Calculations on MgGa2Te3Se (P1) with r²SCAN+rVV10 and r²SCAN (remark: signs depend on the cell's orientation) yield a piezoelectric coefficient d11 of -0.2 pC/N, a piezoelectric coefficient d12 of 0.3 pC/N, a piezoelectric coefficient d13 of -0.4 pC/N, a piezoelectric coefficient d14 of -2.6 pC/N, a piezoelectric coefficient d15 of -1.1 pC/N and a piezoelectric coefficient d16 of 0.5 pC/N.
With DFT-r2SCAN, we obtain for wurtz-kesterite Li2ZnSnS4 (remark: signs depend on the cell's orientation) a piezoelectric coefficient d11 of -5.3 pC/N, a piezoelectric coefficient d12 of 2.0 pC/N, a piezoelectric coefficient d13 of 4.0 pC/N, a piezoelectric coefficient d15 of -0.9 pC/N, a piezoelectric coefficient d24 of 0.9 pC/N and a piezoelectric coefficient d26 of 9.0 pC/N.
Calculations on Cu2MnGeS4 (Pmn2_1) with r²SCAN and PBEsol+U (remark: signs depend on the cell's orientation) yield a piezoelectric coefficient d15 of -1.7 pC/N, a piezoelectric coefficient d24 of -2.6 pC/N, a piezoelectric coefficient d31 of -1.5 pC/N, a piezoelectric coefficient d32 of -1.6 pC/N and a piezoelectric coefficient d33 of 2.7 pC/N.
Calculations on Ag2HgSiTeS3 (Cm) with r²SCAN+rVV10 and r²SCAN (remark: signs depend on the cell's orientation) yield a piezoelectric coefficient d11 of -5.0 pC/N, a piezoelectric coefficient d12 of 4.0 pC/N, a piezoelectric coefficient d13 of 4.7 pC/N, a piezoelectric coefficient d15 of 21.1 pC/N, a piezoelectric coefficient d24 of -28.1 pC/N and a piezoelectric coefficient d26 of 5.7 pC/N.
With DFT-r2SCAN, we obtain for BiScO3 (R3c) (remark: signs depend on the cell's orientation) a piezoelectric coefficient d15 of 114 pC/N, a piezoelectric coefficient d22 of 40.2 pC/N, a piezoelectric coefficient d31 of 9.9 pC/N and a piezoelectric coefficient d33 of 18.9 pC/N.
With DFT-r2SCAN, we obtain for HgGa4P4Se (R3m) (remark: signs depend on the cell's orientation) a piezoelectric coefficient d15 of 10.5 pC/N, a piezoelectric coefficient d22 of -0.2 pC/N, a piezoelectric coefficient d31 of 0.3 pC/N and a piezoelectric coefficient d33 of 0.2 pC/N.
Calculations on BaYCuCoO5 (P4mm) with r²SCAN+U and HSE06 (remark: signs depend on the cell's orientation) yield a piezoelectric coefficient d15 of 2.9 pC/N, a piezoelectric coefficient d31 of -2.1 pC/N and a piezoelectric coefficient d33 of 18.0 pC/N.
Calculations on CaYMo2O8 (I-4) with r²SCAN+U and HSE06 (remark: signs depend on the cell's orientation) yield a piezoelectric coefficient d14 of -7.8 pC/N, a piezoelectric coefficient d15 of 0.7 pC/N, a piezoelectric coefficient d31 of -14.6 pC/N and a piezoelectric coefficient d36 of 41.0 pC/N.
Calculations on Zn4P6N12Te (I-43m) with DFT-r2SCAN (remark: signs depend on the cell's orientation) yield a piezoelectric coefficient d14 of 1.3 pC/N.
Calculations on ordered ZnSn0.5Si0.5N2 (Pmn2_1) with DFT-r2SCAN (remark: signs depend on the cell's orientation) yield a piezoelectric coefficient d15 of -4.5 pC/N, a piezoelectric coefficient d24 of -5.2 pC/N, a piezoelectric coefficient d31 of -1.8 pC/N, a piezoelectric coefficient d32 of -2.0 pC/N and a piezoelectric coefficient d33 of 3.5 pC/N.
With DFT-r2SCAN, we obtain for Zn3BeS4 (I-42m) (remark: signs depend on the cell's orientation) a piezoelectric coefficient d14 of -1.2 pC/N and a piezoelectric coefficient d36 of -1.0 pC/N.
Calculations on benitoite-type TlGe3TaO9 with DFT-r2SCAN (remark: signs depend on the cell's orientation) yield a piezoelectric coefficient d22 of -1.5 pC/N.
Calculations on MgCoCr4O8 (I-4m2) with r²SCAN+U and HSE06 (remark: signs depend on the cell's orientation) yield a piezoelectric coefficient d15 of 1.3 pC/N and a piezoelectric coefficient d31 of 0.8 pC/N.
Calculations on LiMnP3O9 (P2_12_12_1) with r²SCAN+U and HSE06 (remark: signs depend on the cell's orientation) yield a piezoelectric coefficient d14 of 2.8 pC/N, a piezoelectric coefficient d25 of 0.8 pC/N and a piezoelectric coefficient d36 of 2.1 pC/N.
Calculations on Ca11Al14O32 (C2) with DFT-r2SCAN (remark: signs depend on the cell's orientation) yield a piezoelectric coefficient d14 of -0.4 pC/N, a piezoelectric coefficient d16 of 3.5 pC/N, a piezoelectric coefficient d21 of 1.4 pC/N, a piezoelectric coefficient d22 of 0.7 pC/N, a piezoelectric coefficient d23 of -2.0 pC/N and a piezoelectric coefficient d25 of 0.0 pC/N.
With DFT-r2SCAN, we obtain for K3LiP2O7 (C222_1) (remark: signs depend on the cell's orientation) a piezoelectric coefficient d14 of 1.3 pC/N, a piezoelectric coefficient d25 of 1.6 pC/N and a piezoelectric coefficient d36 of 5.4 pC/N.